We ran PBE0-D3(BJ)//ωB97X-D3(BJ) on gaseous Si(NC4H8) (name: (pyrrolidino)silicon) (remark: not checked against measurements) and found that its vertical ionization energy is 6.46 eV and its adiabatic ionisation energy is 6.37 eV.
We ran B2GP-PLYP-D3(BJ)//ωB97X-D3(BJ) on gaseous CF3CHF (name: 1,2,2,2-tetrafluoroethyl radical) (remark: not checked against measurements) and found that its vertical ionization energy is 10.37 eV, its vertical EA is 0.57 eV and its negative-ion vertical detachment energy is 2.29 eV.
We ran PBE0-D3(BJ)//ωB97X-D3(BJ) on gaseous Ge(NMe2)2 (name: bis(dimethylamido)germanium) (remark: not checked against measurements) and found that its vertical ionization energy is 7.41 eV, its adiabatic ionisation energy is 7.21 eV, its adiabatic electron affinity (EA_a) is 0.12 eV and its negative-ion vertical detachment energy is 0.49 eV.
When gaseous Ta(NEt2)3 (name: tris(diethylamido)tantalum) is calculated with r2SCAN-D4//ωB97X-D3(BJ) (remark: not checked against measurements), the vertical ionization energy is 4.61 eV and the adiabatic ionisation energy is 4.42 eV.
We ran r2SCAN-D4//ωB97X-D3(BJ) on gaseous InMeCl (name: chloro(methyl)indium) (remark: not checked against measurements) and found that its vertical ionization energy is 8.01 eV, its adiabatic ionisation energy is 7.04 eV, its vertical EA is 1.54 eV, its adiabatic electron affinity (EA_a) is 1.99 eV and its negative-ion vertical detachment energy is 2.21 eV.
When gaseous InF(NH2) (name: amidofluoroindium) is calculated with CCSD(T)//ωB97X-D3(BJ) (remark: not checked against measurements), the vertical ionization energy is 8.74 eV, the adiabatic ionisation energy is 7.77 eV, the vertical EA is 2.07 eV, the adiabatic electron affinity (EA_a) is 2.45 eV and the negative-ion vertical detachment energy is 2.76 eV.
When gaseous GeF (name: fluorogermylidyne radical) is calculated with B2GP-PLYP-D3(BJ)//ωB97X-D3(BJ) (remark: not checked against measurements), the vertical ionization energy is 7.56 eV, the adiabatic ionisation energy is 7.47 eV, the vertical EA is 0.83 eV, the adiabatic electron affinity (EA_a) is 0.92 eV and the negative-ion vertical detachment energy is 1.00 eV.
When gaseous RuClBr (name: bromochlororuthenium) is calculated with B2GP-PLYP-D3(BJ)//ωB97X-D3(BJ) (remark: not checked against measurements), the vertical ionization energy is 9.73 eV, the adiabatic ionisation energy is 9.42 eV, the vertical EA is 2.68 eV, the adiabatic electron affinity (EA_a) is 2.74 eV and the negative-ion vertical detachment energy is 2.80 eV.